crystal; symmetry; functional; nearest neighbours (Mg–Ir) [Å]; nearest neighbours (Mg–Mg) [Å]; nearest neighbours (Ca–Mg) [Å]
Ca2IrMg3; P63/mmc, No. 194; DFT-r2SCAN; 2.80; 2.80; 3.30